compound; symmetry; system; theory; remark; result
rhombohedral SnPb3Te4; R-3m, rhombohedral; -; r2SCAN+rVV10; -; volume 33.6 Å³ per atom
cubic Rh2MnSc; Fm-3m, cubic; -; DFT (r2SCAN); -; magnetic moment 1.12 μB per atom
tetragonal Al2Zn2Lu; I4/mmm, tetragonal; -; DFT (r2SCAN); -; volume 17.5 Å³ per atom
rhombohedral Al3CoLi4O8; R-3m, rhombohedral; -; DFT (r2SCAN); -; volume 8.0 Å³ per atom
monoclinic KI5O13; C2, monoclinic; -; DFT-PBEsol; -; density 4.66 g/cm³
cubic Pd4Lu3Ca; Im-3m, cubic; -; DFT (r2SCAN); -; magnetic moment 0.00 μB per atom
Mg3B2; P63/mmc; wavelength: 830, thickness: 10; DFT (r2SCAN); -; "least plasma energy over polarisations 4.68 eV; energy of the lowest plasmon 5.30 eV; width of the clear window above the lowest plasmon 0.00 eV"
GaOF; Pna21; -; r2SCAN+D4; -; formation energy -2.43 eV per atom
cubic GaLuLi2; Fm-3m, cubic; -; DFT (r2SCAN); -; volume 16.8 Å³ per atom
cubic RaSbO3; Fm-3m, cubic; -; hybrid DFT (HSE06); -; calculated least direct gap 2.71 eV
CrVO4-type indium phosphate; Cmcm, orthorhombic; -; hybrid DFT (HSE06); -; calculated least direct gap 4.83 eV
hexagonal IrSc6Te2; P-62m, hexagonal; -; DFT (r2SCAN); the magnetic order is undecided; magnetic moment 0.09 μB per atom